Computed values

harmonic phonons in HSE06 (as a correction to r2SCAN's) predicts that AgAlS2 [P3m1] has a HSE06 frequency of the softest zone-centre optic mode (negative when imaginary) of 32 1/cm, a highest zone-centre mode wavenumber from HSE06 neglecting LO/TO splitting of 448 1/cm, a minimum phonon frequency over cell-doubling q-points from HSE06 (negative values denote imaginary frequencies) of 18 1/cm, a minimum phonon frequency ω_min from the HSE06 hybrid functional (negative if imaginary, otherwise 0) of 0 1/cm, a HSE06 maximum phonon frequency ω_max of 487 1/cm and a HSE06 mean phonon frequency ⟨ω⟩ of 214 1/cm.